DFT-HSE06 run on O-site N dopant in a-InGaZnO4 (270 K/ps quench), O site with Ga–O = 1.88 Å, In–O = 2.08, 2.36 Å and Zn–O = 2.28 Å before defect formation (remark: a learned potential made the glass; not checked against measurements, and a related check on crystals missed; one site in one model) finished: ΔE_rxn of O vacancy filling (½N2 reference, charge 0 → -1, EF = EC, negative when favored) = 0.55 eV, ΔE_rxn of O vacancy filling (½N2 reference, charge +2 → -1, EF = EC, negative when favored) = 0.01 eV
optB88-vdW//rev-vdW-DF2 run on CO2* → CO* + O* over Ru(0001) with a CO precoverage of 5.9 per nm², in-plane cell area 1.02 nm² (remark: the same calculation in rev-vdW-DF2 missed its lab check on clean surfaces' barriers) finished: activation energy from the adsorbed reactant = 0.23 eV, Ea,rev (from separately adsorbed products) = 1.54 eV, TS energy shift, covered minus clean surface, gas-referenced = 0.13 eV
transition-state theory on HSE06-D3(BJ)//r2SCAN+rVV10 run on amorphous SiO2 with 4.1 OH per nm², reaction [C11H19O2]* + Mo(CO)6 → [C11H19O2]Mo(CO)5* + CO at a full inhibitor layer of 2,2,6,6-tetramethyl-3,5-heptanedione (enol) (bound by Hthd + OH* → C11H19O2* + H2O; 1.4 per nm²), less one molecule per cell,, 1.45 nm² cell, gas at 10 Pa (remark: not checked against measurements; from a constrained structure, not a true saddle; one patch of a glass that a learned potential made; other bonds change too; the slab has a lower form; with estimated vibrations) finished: lg(r_net / s⁻¹) per site, competing pathways excluded, T = 150 °C = -24.9, lg(r_net / s⁻¹) per site, competing pathways excluded, T = 250 °C = -20.2, lg(r_net / s⁻¹) per site, competing pathways excluded, T = 350 °C = -17.0
r2SCAN+rVV10 with PBEsol's Born charges and ε∞ run on rutile-structured TiO2 with 2 aluminum substituted for titanium and 1 missing oxygen atom per 16 formula units, lowest arrangement found, (110) film strained 50% of the way to the lattice of RuO2, space group Cm, the ideal rutile cell's axes a ≤ b, single domain at 0 K and fixed strain (remark: this method missed its lab check; the rutile cell can't hold a distortion that may lower it; for one orientation of the dopants; the cell is polar, so this may be a frozen ferroelectric's response; undoped rutile TiO2 comes out much too soft) finished: static relative permittivity εr (lowest principal value) = 64.9, middle eigenvalue of the static dielectric tensor = 88.4, largest eigenvalue of the static dielectric tensor = 128
DFT-r2SCAN run on diamond cubic silicon (space group #227), H-Pt pair (H(i)–Pt(Si)), net spin moment: 0 μB for charge +1, 1 μB for charge 0 (remark: such barriers missed their lab check, and real ones can be far lower) finished: Marcus barrier height for electron trapping at the defect with charge +1 = 0.62 eV
transition-state theory on optB88-vdW//r2SCAN+rVV10 run on amorphous Al2O3 with 7.2×10¹⁴ OH/cm², Si2H6 adsorbed, lateral cell area 1.11 nm², under 10 Pa of gas (remark: not checked against measurements; includes a surface proton's move; one patch of a glass that a learned potential made; the slab has a lower form) finished: log10 θeq of the intact molecule at 250 °C, neglecting reactions = -5.8
rev-vdW-DF2 run on reaction Ru(chd)* → Ru* + chd* on Al-terminated RuAl(100) precovered with 9.3 Al per nm², 1.07 nm² cell, chd: 1,3-cyclohexadiene (remark: this method missed its lab check on clean surfaces' barriers; only an estimate, as no saddle converged) finished: activation energy from the adsorbed reactant = 2.03 eV, Ea,rev (from separately adsorbed products) = 1.25 eV
HSE06 + Boltzmann transport with a constant mean free path run on Ir3Sn7 (space group #229), crystal structure from r2SCAN (remark: the same calculation in r2SCAN missed its lab check; its Fermi surface is small, so slight doping could change this greatly) finished: ordinary RH at 295 K (low-field limit, negative if electron-like) = 423 ×10⁻¹⁰ m³/C
DD-PBE0 on HSE06 geometries run on sinoite (disilicon dinitride oxide), Sn dopant on a Si site (SnSi), charge -1, spin 1/2, about C1 symmetry, nucleus: Sn with 1 O at 2.02 Å and 3 N at 2.05 to 2.11 Å, part of the defect and with the most spin (remark: this charge is never the stable one; the isotropic part lacks core polarization) finished: ¹¹⁹Sn isotropic hyperfine parameter = -13057 MHz, axial component b of the tin-119 hyperfine tensor (A∥ = A_iso + 2b) = -194 MHz
DFT-PBEsol run on wurtzite gallium nitride, interstitial Na diffusion, path: the lowest for long-range travel along one line, charge +1 (remark: not checked against measurements) finished: lowest principal component of the activation elastic dipole tensor, transition state minus the orientation average of the ground state (positive if the crystal expands) = -1.9 eV, ΔP2 (ΔP1 ≤ ΔP2 ≤ ΔP3), principal values of the saddle-point elastic dipole minus the orientation-averaged ground-state dipole, positive = expansive = 9.5 eV, largest principal value of the saddle-point elastic dipole tensor relative to the orientationally averaged ground-state dipole tensor (positive for lattice expansion) = 9.5 eV
r2SCAN with spin–orbit coupling + Boltzmann transport with a constant mean free path run on LuPdAl (space group #189), crystal structure from r2SCAN (remark: the same calculation in r2SCAN missed its lab check; so anisotropic that a polycrystal's value can lie far from the mean) finished: apparent carrier conc. n_Hall at 295 K (from magnitude of avg. RH) = 9.00 ×10²² cm⁻³, ratio of Hall mobility to mean free path (in nm) at 295 K = 0.556 cm²/(V s)
r2SCAN molecular dynamics run on β-Si3N4(10-10) with surface densities of 4.5 nm⁻² for NH2 and 4.5 nm⁻² for NH, recoil ejection of Si(NH2) from the surface, 1.32 nm² cell, 0 K, one simulation of a 18.95 eV kick along the outward normal to the whole Si(NH2) unit, which is anchored by 3 Si-N bonds and whose Si sits 2.23 Å below the top atom finished: magnetic moment summed over the atomic spheres of the Si(NH2) at 65.93 fs = 0.00 μ_B, magnetic moment summed over the atomic spheres of the Si(NH2) at 79.98 fs = 0.12 μ_B, magnetic moment summed over the atomic spheres of the Si(NH2) at 96.18 fs = 0.22 μ_B
DFT-HSE06 run on m-hafnium oxide, H-Si pair (H(i)–Si(Hf)), ground-state configuration in each charge state (remark: not checked against measurements) finished: relaxation volume for q = +1, EF at the VBM = 4.3 Å^3, V_rel (q = +1, EF = CBM) = 4.4 Å^3, gradient of formation energy against tensile biaxial strain, (001) plane, charge +1, p-type limit (EF at VBM) = 78 meV/%, slope of defect formation energy vs. tensile strain, uniaxial stress along [100], charge +1, Fermi level at the valence band edge = 77 meV/%
HSE06 ΔSCF on r2SCAN geometries run on a-Ga2O3, Ga atom (neighbours O at 1.86, 1.88, 2.04 and 2.16 Å; H at 1.64 Å; nearest metal Ga at 3.08 Å; 1.64 Å from the defect) at an O vacancy holding two H (charge +2; as one H on metal and a hydroxyl; the missing O was bonded to 3 Ga; nearest metals Ga at 1.8 Å, Ga at 1.8 Å, Ga at 2.6 Å, Ga at 3.1 Å and Ga at 3.5 Å) (remark: not checked against measurements; a learned potential made the glass; without the cell's charged background, about 0.2 eV higher per unit of positive charge) finished: gallium 2p core-level binding energy minus its mean value in the film without defects = 0.62 eV
r2SCAN+rVV10 run on AlN(10-10)-supported Ir_5 cluster (bare support), most stable three-dimensional or standing geometry finished: minimum intra-cluster Ir-Ir bond length = 2.36 angstrom, shortest bond length to surface N = 2.09 angstrom, net Bader charge of the cluster = -0.96 e, total Hirshfeld spin moment of the cluster = 2.9 μ_B, adhesion energy relative to the free cluster frozen in its supported geometry (positive = bound) = 10.16 eV
a collision-limit estimate on r2SCAN-D4//PBE0-D3(BJ) run on gas-phase reaction SiMe(NH2)3 → Si(NH2)3 + Me (remark: not checked against measurements) finished: log10 of an upper bound on the high-pressure rate constant in s⁻¹ at 200 °C = -21.1, log10 of an upper bound on the high-pressure rate constant in s⁻¹ at 300 °C = -14.2, log10 of an upper bound on the high-pressure rate constant in s⁻¹ at 400 °C = -9.3
DFT-HSE06 run on α-GeTe (space group R3m), interstitial Ag, with the pure elements as reservoirs (remark: a lower state may be missing; not checked against measurements) finished: formation energy with the Fermi level at midgap = 1.44 eV, favored charge state for the Fermi level at the gap center = 1 e, formation energy at the VBM for charge state +1 = 1.07 eV, formation energy at the VBM for charge state -1 = 2.07 eV
DFT-r2SCAN run on near-interfacial V_O defect with one H atom added, a-SiO2 on a-InGaZnO4, within non-crystalline InGaZnO4, 1.3 Å from interface no. 1 (remark: one site in one model; a metastable level in HSE06; the glass itself may hold the carrier; the passivant doesn't stay bonded at the defect; includes a wider rearrangement of the stack; the same calculation in HSE06 missed its lab check) finished: ε(+2/+1) − E_VBM, a-InGaZnO4 = 0.70 eV
transition-state theory on rev-vdW-DF2//r2SCAN+rVV10 run on bare W(110), tricarbonyl(trimethylenemethane)ruthenium adsorbed on a full inhibitor layer of aniline (bound by aniline → C6H6N* + ½ H2; 2.0 per nm²), 1.48 nm² cell, gas at 10 Pa (remark: not checked against measurements; the adsorbed molecule has taken so much charge that it has all but reacted; with estimated vibrations) finished: log10 θeq of the intact molecule at 250 °C, neglecting reactions = 0.0
transition-state theory on r2SCAN+rVV10 (no better than guessing on published processes) run on Ru(0001) (clean) vs. a-SiO2 (4.1 OH nm⁻²), initial uptake of bis(2,4-dimethylpentadienyl)ruthenium after the inhibitor acetylacetone (enol) (100 Pa; a layer with a one-molecule gap in each cell wherever it stays), at 10 Pa precursor (remark: this method missed its lab check on sticking probabilities; first steps on ideal surfaces, not a film's selectivity; one patch of a glass that a learned potential made; the slab has a lower form; this approach missed its lab check on selectivity; uptake on Ru(0001) may be too high; uptake on SiO2 is rough) finished: log10 of the ratio of the uptake rate on Ru(0001) to that on SiO2 at 150 °C = 9.3, log10 of the ratio of the uptake rate on Ru(0001) to that on SiO2 at 250 °C = 6.5, log10 of the ratio of the uptake rate on Ru(0001) to that on SiO2 at 350 °C = 5.1
LAK ΔSCF on r2SCAN geometries run on amorphous In-Ga-Zn oxide (In:Ga:Zn = 1:2:1), O atom (neighbours Ga at 1.79 Å (which has 4 O), In at 2.08 Å (5 O), In at 2.31 Å (6 O); 2.77 Å from the defect) at an O vacancy holding one H (charge -1; as H on metal; the missing O was bonded to 1 In and 2 Ga; nearest metals Ga at 1.9 Å, In at 2.5 Å, Ga at 2.7 Å, In at 3.0 Å and In at 3.6 Å) (remark: not checked against measurements; a learned potential made the glass; metals trap two of the electrons, and in HSE06 such forms are almost never as stable as charge +1; includes a lasting rearrangement of the glass; without the cell's charged background, about 0.2 eV higher per unit of positive charge) finished: oxygen 1s core-level binding energy minus its mean value in the film without defects = -0.18 eV
harmonic transition-state theory on RPBE//rev-vdW-DF2 run on elementary step *NO → *N + *O on the Ni/Si-terminated (111) surface of NiSi finished: log10 kf(200 °C) in s⁻¹ = 11.6, log10 kf(300 °C) in s⁻¹ = 11.9, log10 kf(400 °C) in s⁻¹ = 12.1, lg(k_rev/s⁻¹) at 300 °C, site-normalised, unit coverages = -10.7